{"compound": "isolated Al2O3(001) slab of 6 cation layers built from the θ phase (C2/m)", "system": "indexed to lattice parameters 11.8, 2.9 and 5.6 Å, clean slab with relaxed in-plane lattice vectors, areas of the bulk-truncated slab", "method": "r2SCAN+rVV10", "remark": "not checked against measurements; the film left that phase as it relaxed, and what it became depends on the search", "mean cation–O bond length for 2-coordinate O at the surface [Å]": 1.69, "average Bader charge of surface O_2c [e]": -1.60, "mean cation–O bond length for 3-coordinate O at the surface [Å]": 1.78, "average Bader charge of surface O_3c [e]": -1.67}
{"compound": "freestanding (001)-oriented Hf0.5Zr0.5O2 thin film 6 cation layers thick, cut from the ferroelectric orthorhombic Pca2_1 phase", "system": "P ∥ c, alt. Hf/Zr planes, F⁻ ads. on (+) face, H⁺ ads. on (−) face, 1 each per 26 Å²", "method": "r2SCAN+rVV10", "remark": "not checked against measurements", "mean bond length of oxygen with 2 cation neighbours on the negatively polarised face [Å]": 2.01, "mean Bader charge on O atoms coordinated to 2 cations on the negatively poled surface [e]": -1.24, "mean bond length of oxygen with 3 cation neighbours on the negatively polarised face [Å]": 2.17, "mean Bader charge on O atoms coordinated to 3 cations on the negatively poled surface [e]": -1.35, "average M–OH distance for OH bridging 2 metal centers on the P− side [Å]": 2.18, "mean q_Bader of OH bound to 2 cations (P− surface) [e]": -0.68}
{"compound": "freestanding 10-cation-layer (010) slab cleaved from bulk C2/m β-Ga2O3", "system": "indexed using lattice parameters 12.2, 3.0 and 5.8 Å, applied biaxial strain of +2%, nothing adsorbed", "method": "r2SCAN+rVV10", "remark": "not checked against measurements", "mean cation–O bond length for 2-coordinate O at the surface [Å]": 1.83, "average Bader charge of surface O_2c [e]": -1.18, "mean cation–O bond length for 3-coordinate O at the surface [Å]": 1.95, "average Bader charge of surface O_3c [e]": -1.27}
{"compound": "a free-standing (001) film of 6 cation layers cut from polar orthorhombic (Pca21) HfO2", "system": "polar axis c, 1×2 cell, with 3 × (OH⁻ added on the positive face and H⁺ added on the negative face) per 52 Å² cell", "method": "r2SCAN+rVV10", "remark": "not checked against measurements", "average M–O_2c bond length on the positive polar face [Å]": 1.99, "average net atomic charge (Bader) of oxygen with 2 cation neighbors at the polarization's positive face [e]": -1.27, "average M–O_3c bond length on the positive polar face [Å]": 2.06, "average net atomic charge (Bader) of oxygen with 3 cation neighbors at the polarization's positive face [e]": -1.29, "average M–O_4c bond length on the positive polar face [Å]": 2.20, "average net atomic charge (Bader) of oxygen with 4 cation neighbors at the polarization's positive face [e]": -1.35}
{"compound": "slab model of the antipolar orthorhombic Pbca ZrO2 (210) surface (free-standing, 3 cation layers)", "system": "indices defined for lattice constants 10.1, 5.3, 5.1 Å, nothing adsorbed", "method": "r2SCAN+rVV10", "remark": "not checked against measurements; it may have no barrier to the lower form; only metastable", "mean M–(μ_2-O) bond distance on the face with the higher vacuum energy level [Å]": 2.02, "mean QTAIM charge of O coordinated by 2 cations at the surface with the higher vacuum level [e]": -1.27, "mean M–(μ_3-O) bond distance on the face with the higher vacuum energy level [Å]": 2.18, "mean QTAIM charge of O coordinated by 3 cations at the surface with the higher vacuum level [e]": -1.33}
{"compound": "a free-standing (110) film of 6 cation layers cut from anatase (I41/amd) TiO2", "system": "bare", "method": "r2SCAN+rVV10", "remark": "not checked against measurements", "mean cation–O bond length for 2-coordinate O at the surface [Å]": 1.84, "average Bader charge of surface O_2c [e]": -1.08, "mean cation–O bond length for 3-coordinate O at the surface [Å]": 1.96, "average Bader charge of surface O_3c [e]": -1.17}
{"compound": "free-standing (100)-cut slab of CaF₂-type CeO2 (Fm-3m) containing 5 cation planes", "system": "pristine surface", "method": "r2SCAN+rVV10", "remark": "not checked against measurements", "mean cation–O bond length for 2-coordinate O at the surface [Å]": 2.17, "average Bader charge of surface O_2c [e]": -1.12, "mean cation–O bond length for 4-coordinate O at the surface [Å]": 2.37, "average Bader charge of surface O_4c [e]": -1.22}
{"compound": "a free-standing (101) film of 4 cation layers cut from rutile (P42/mnm) GeO2", "system": "bare", "method": "r2SCAN+rVV10", "remark": "not checked against measurements", "mean cation–O bond length for 2-coordinate O at the surface [Å]": 1.83, "average Bader charge of surface O_2c [e]": -1.22}